Simulation summary

| crystal | system | functional | remark | initial-state Zn 1s binding energy relative to the average for zinc in the defect-free film [eV] | defect-induced initial-state shift in the Zn 1s binding energy of the same atom [eV] |
|---|---|---|---|---|---|
| amorphous In-Zn oxide (In:Zn = 1:1) | Zn atom (bonded to 4 O; 3.84 Å from the defect) at interstitial H (charge -1; as H on metal; nearest metals In at 2.0 Å, In at 2.0 Å, Zn at 2.8 Å, In at 2.9 Å and In at 3.8 Å) | DFT-r2SCAN | not checked against measurements; a learned potential made the glass; usually not the lowest form at this charge; without the cell's charged background, about 0.2 eV higher per unit of positive charge; with the core hole its sign may differ | 0.08 | -0.10 |
| a-InGaZnO (In:Ga:Zn = 1:3:6) | Zn atom (bonded to 4 O; 3.44 Å from the defect) at an O vacancy (charge +2; the missing O was bonded to 1 Ga and 3 Zn; nearest metals Zn at 1.9 Å, Zn at 2.4 Å, Ga at 2.8 Å, Zn at 3.0 Å and Zn at 3.1 Å) | DFT-r2SCAN | not checked against measurements; a learned potential made the glass; without the cell's charged background, about 0.2 eV higher per unit of positive charge; with the core hole its sign may differ | -0.11 | 0.13 |
| a-InGaZnO (In:Ga:Zn = 3:1:2) | Zn atom (bonded to 4 O; 3.76 Å from the defect) at interstitial H (charge +1; as a hydroxyl; nearest metals Zn at 2.5 Å, In at 2.5 Å, Zn at 2.7 Å, In at 2.8 Å and Ga at 3.5 Å) | DFT-r2SCAN | not checked against measurements; a learned potential made the glass; includes a lasting rearrangement of the glass; without the cell's charged background, about 0.2 eV higher per unit of positive charge; with the core hole its sign may differ | 0.05 | 0.12 |
| a-InGaZnO (In:Ga:Zn = 5:1:6) | Zn atom (bonded to 4 O; 3.04 Å from the defect) at interstitial H (charge +1; as a hydroxyl; nearest metals In at 2.5 Å, In at 2.7 Å, In at 2.7 Å, Zn at 2.8 Å and Zn at 3.0 Å) | DFT-r2SCAN | not checked against measurements; a learned potential made the glass; without the cell's charged background, about 0.2 eV higher per unit of positive charge; with the core hole its sign may differ | 0.32 | 0.10 |
| amorphous InGaZnO4 | Zn atom (bonded to 4 O; 2.72 Å from the defect) at an O vacancy holding one H (charge -1; as H on metal; the missing O was bonded to 1 In, 1 Ga and 1 Zn; nearest metals Ga at 1.8 Å, Zn at 2.1 Å, In at 2.6 Å, Zn at 2.7 Å and Zn at 3.3 Å) | DFT-r2SCAN | not checked against measurements; a learned potential made the glass; it may ionize in a larger cell; metals trap two of the electrons, and in HSE06 such forms are almost never as stable as charge +1; includes a lasting rearrangement of the glass; without the cell's charged background, about 0.2 eV higher per unit of positive charge; with the core hole its sign may differ | 0.10 | 0.14 |
| a-InGaZnO (In:Ga:Zn = 1:1:4) | Zn atom (bonded to 4 O; 1.74 Å from the defect) at an O vacancy (charge +2; the missing O was bonded to 1 In, 1 Ga and 2 Zn; nearest metals Zn at 1.7 Å, Zn at 2.1 Å, Ga at 2.3 Å, In at 2.7 Å and Zn at 3.1 Å) | DFT-r2SCAN | not checked against measurements; a learned potential made the glass; without the cell's charged background, about 0.2 eV higher per unit of positive charge; with the core hole its sign may differ | 0.52 | 0.30 |
| a-InGaZnO (In:Ga:Zn = 2:1:1) | Zn atom (neighbours O at 1.88, 1.89 and 1.90 Å; nearest metal Ga at 2.91 Å; 2.22 Å from the defect) at an O vacancy (charge +2; the missing O was bonded to 2 In and 2 Zn; nearest metals Zn at 2.2 Å, Zn at 2.4 Å, In at 2.5 Å, In at 2.7 Å and Ga at 2.9 Å) | DFT-r2SCAN | not checked against measurements; a learned potential made the glass; includes a lasting rearrangement of the glass; without the cell's charged background, about 0.2 eV higher per unit of positive charge; with the core hole its sign may differ | 0.68 | 0.81 |
| Ga-Zn-O in the amorphous phase (Ga:Zn at. ratio 1:2) | Zn atom (bonded to 5 O; 3.57 Å from the defect) at interstitial H (charge +1; as a hydroxyl; nearest metals Zn at 2.3 Å, Zn at 2.4 Å, Ga at 2.5 Å, Zn at 2.5 Å and Zn at 2.6 Å) | DFT-r2SCAN | not checked against measurements; a learned potential made the glass; without the cell's charged background, about 0.2 eV higher per unit of positive charge; with the core hole its sign may differ | -0.25 | 0.14 |